{"formula": "YSc2AlN4", "sg": "P2/m", "case": "point defect Zr_Y, site fraction 1/4", "xc": "DFT (PBE)", "substitution energy [eV]": -0.97}
{"formula": "Lu2Zn17", "sg": "R-3m", "case": "point defect Ga_Zn (10-fold site), site fraction 1/34", "xc": "DFT (r2SCAN)", "remark": "doubtful: it includes the strain energy of another functional's geometry", "substitution energy [eV]": 0.27}
{"formula": "K5Te3", "sg": "P-1", "case": "point defect As_Te (10-fold site), site fraction 1/12", "xc": "MACE-MPA-0 (machine-learned potential)", "substitution energy [eV]": 2.50}
{"formula": "Sn2CGe", "sg": "Pmn21", "case": "B substituting for C, 1 in 8", "xc": "DFT (r2SCAN)", "remark": "doubtful: it includes the strain energy of another functional's geometry", "substitution energy [eV]": -1.10}
{"formula": "CuInSTe", "sg": "R3m", "case": "point defect Pt_Cu, site fraction 1/7", "xc": "DFT (r2SCAN)", "substitution energy [eV]": 0.64}
{"formula": "sulphotsumoite (Bi3Te2S)", "case": "point defect O_S, site fraction 1/6", "xc": "MACE-MPA-0 (machine-learned potential)", "remark": "doubtful: it includes the strain energy of another functional's geometry", "substitution energy [eV]": -1.04}
{"formula": "In2Al2P3As", "sg": "Pm", "case": "point defect Te_As, site fraction 1/4", "xc": "DFT (PBEsol)", "remark": "doubtful", "substitution energy [eV]": 0.91}
{"formula": "GeBi2S2Te2", "case": "point defect Br_S (6-fold site) in a sheet, site fraction 1/8", "xc": "DFT (PBE)", "remark": "doubtful: it includes the strain energy of another functional's geometry", "substitution energy [eV]": 0.31}
{"formula": "TaTi3Si4", "sg": "Pmmm", "case": "point defect Nb_Ta, site fraction 1/4", "xc": "DFT (PBEsol)", "substitution energy [eV]": -0.25}
{"formula": "TaWSe2Te2", "sg": "P3m1", "case": "point defect Bi_Se (next to 3 Ta), doped at 1 in 8, biaxially strained by +2% in the (0001) plane", "xc": "DFT (LDA)", "remark": "doubtful: it includes the strain energy of another functional's geometry", "substitution energy [eV]": 2.28}
{"formula": "InGaO3", "sg": "R32", "case": "point defect Sn_In, site fraction 1/8", "xc": "DFT (PBE)", "substitution energy [eV]": 0.57}
{"formula": "SnPtSSe3", "sg": "P3m1", "case": "P substituting for S, 1 in 4", "xc": "r2SCAN+D3(BJ)", "substitution energy [eV]": 1.58}
{"formula": "InAl5N6", "sg": "P31m", "case": "point defect Sn_Al (site 1 of 2), site fraction 1/15", "xc": "DFT (r2SCAN)", "remark": "doubtful", "substitution energy [eV]": 5.47}
{"formula": "WMoSe4", "sg": "P-3m1", "case": "point defect P_Se (site 2 of 4), site fraction 1/24", "xc": "PBE+D3(BJ)", "substitution energy [eV]": 1.15}
{"formula": "cubic zinc monoselenide", "case": "point defect Au_Zn, site fraction 1/16", "xc": "DFT (PBE)", "substitution energy [eV]": 2.19}
{"formula": "Mo2SSeTe2", "sg": "P3m1", "case": "point defect Fe_Mo (next to 3 S and 3 Te), site fraction 1/8", "xc": "DFT (LDA)", "remark": "doubtful: it includes the strain energy of another functional's geometry", "substitution energy [eV]": 1.91}
{"formula": "CdZn3O4", "sg": "P3m1", "case": "point defect Cu_Zn (site 2 of 3), site fraction 1/12", "xc": "RPBE", "remark": "doubtful: it includes the strain energy of another functional's geometry", "substitution energy [eV]": 2.62}
{"formula": "A15 trichromium silicide", "case": "vanadium-for-chromium substitution, site fraction 1/24", "xc": "DFT (LDA)", "remark": "doubtful: it includes the strain energy of another functional's geometry", "substitution energy [eV]": -0.39}
{"formula": "Ga4As3N", "sg": "P-43m", "case": "P substituting for As, 1 in 12", "xc": "PET-MAD-S 1.6 (machine-learned potential)", "substitution energy [eV]": -0.25}
{"formula": "TaMoS3Se", "sg": "P3m1", "case": "point defect Bi_S (site 1 of 3), site fraction 1/12", "xc": "PET-MAD-S 1.6 (machine-learned potential)", "remark": "doubtful: it includes the strain energy of another functional's geometry", "substitution energy [eV]": 2.73}
{"formula": "wurtzite indium mononitride", "sg": "P6_3mc", "case": "point defect C_N, site fraction 1/18", "xc": "DFT (PBE)", "substitution energy [eV]": 2.87}
{"formula": "ZrCoNiSi2", "sg": "I-4m2", "case": "point defect Hf_Zr, site fraction 1/5", "xc": "DFT (PBEsol)", "substitution energy [eV]": 0.30}
{"formula": "IrPt7", "sg": "Cmmm", "case": "point defect Ag_Ir, site fraction 1/4", "xc": "PET-MAD-S 1.6 (machine-learned potential)", "substitution energy [eV]": -0.26}
{"formula": "HfZrC2", "sg": "R-3m", "case": "point defect N_C, site fraction 1/14", "xc": "DFT (PBEsol)", "remark": "doubtful", "substitution energy [eV]": -2.42}